DFT results

Crystal, Symmetry, Case, measured, Method, Maximum spin magnetic moment on a single atom [μ_B]
Al2V2Rb2O7, P1, -, -, PBE+U, 1.840
MnSrO3, Pm-3m, P = 4.5 GPa, "MnSrO3 (cubic, Pm-3m) at ambient pressure: ordered moment 2.6 μB (for Mn, 77 K)", hybrid DFT (HSE06), 2.489